When TmNiGa [Pnma] is calculated with DFT (r2SCAN) (remark: metallic, and in good metals electrons carry most of the heat), the electronic thermal conductivity LσT at 300 K (Wiedemann–Franz) is 18 W/(m K), the ratio of bulk modulus to shear modulus is 3.25, the longitudinal sound velocity is 3.95 km s⁻¹, the shear wave velocity is 1.84 km s⁻¹, the mean sound velocity vm is 2.07 km s⁻¹, the ΘD is 240 K and the lower limit of lattice thermal conductivity is 0.64 W/(m K).